| Formula | Symmetry | System | Method | Remark | Result | measured |
|---|---|---|---|---|---|---|
| InNbO2 | R-3m, no. 166 | - | DFT-PBEsol | - | average volume per atom 14.1 Å3/atom | - |
| Pb2RuTaO6 | P4/mmm | - | MACE-MPA-0 (machine-learned potential) | - | Hill-averaged shear modulus G_H 55.34 GPa; isotropic Young's modulus in the Voigt–Reuss–Hill (VRH) scheme 149.6 GPa; elastic stiffness coefficient c11 270.0 GPa; elastic stiffness coefficient c12 116.2 GPa; elastic stiffness coefficient c13 121.3 GPa; elastic stiffness coefficient c33 252.0 GPa | - |
| MoSSe | - | isolated sheet, biaxially strained in plane by +2% | GFN1-xTB (tight binding) | - | theoretical E_g (direct) 1.156 eV | - |
| Sr2RuFeO6 | P4/mmm | +0.75% uniaxial strain along [110] | DFT-PBEsol | - | mean transverse strain ε_trans -0.214 % | - |
| ordered Ga0.5Al0.5Sb | R3m, no. 160 | - | r2SCAN+D4 | - | elastic stiffness coefficient c33 113.6 GPa; elastic stiffness coefficient c44 29.93 GPa; isotropic Poisson ratio (VRH) 0.250; empirically predicted hardness H_V 5.102 GPa; isotropic aggregate V_P 4.548 km/s; aggregate shear-wave velocity V_S 2.626 km/s | Ga0.5Al0.5Sb (alloy, F-43m): Knoop hardness 335 kgf/mm², or 3.29 GPa (polycrystal) |
| WTi2VO8 | Cmm2 | - | DFT-r2SCAN | - | theoretical VBM–CBM gap 0.00 eV | - |
| HfSnTe4 | I-4 | -2.4% biaxial strain in the (001) plane | optB88-vdW | doubtful: the gap is so narrow that the bands may be inverted | electron band mass 0.58 m_e | - |
| CrMoN2 | P-3m1, no. 164 | - | MACE-MPA-0 (machine-learned potential) | - | formation enthalpy -0.44 eV/atom | - |
| ordered InP0.2Sb0.8 | R3m, no. 160 | - | DFT-PBE | - | cell parameter a 4.600 Å; cell parameter along the c axis 56.36 Å; mass density 5.266 g/cm3; ⟨d_NN⟩ 2.781 Å | - |
| gamma-Si3N4 | Fd-3m | +0.8% biaxial strain in the (001) plane | HSE06@PBE | - | theoretical E_g (direct) 4.590 eV | unstrained Si3N4 (γ, spinel, Fd-3m): band gap 5.05 eV (direct) |
| Li2BiNbS6 | R3, no. 146 | - | DFT (LDA) | - | DOS within ~0.2 eV of E_F 0.651 states/eV per atom | - |
| KCu4As2 | R-3m, no. 166 | +1.5% (0001) biaxial strain | DFT-PBE | - | average volume per atom 18.9 Å3/atom | - |
| NbWTe4 | - | isolated sheet, biaxially strained in plane by +1.5% | DFT-PBE | - | lowest zone-centre optic mode frequency (negative when imaginary) 66.37 cm-1 | - |
| MoMn3Ge4 | R3, no. 146 | - | RPBE | - | DOS within ~0.2 eV of E_F 0.630 states/eV per atom; spin polarisation in the vicinity of the Fermi level 12.67 %; maximum site-projected spin moment 2.163 μB | - |
| TiSi2O6 | C2, no. 5 | +0.75% (001) biaxial strain | PET-MAD-S 1.6 (machine-learned potential) | without LO-TO splitting | highest Γ-point phonon frequency 1061 cm-1 | - |
| ordered AlTe0.25Se0.5S0.25 | P3m1, no. 156 | -0.75% (0001) biaxial strain | PBE0 | - | theoretical E_g (direct) 2.781 eV | - |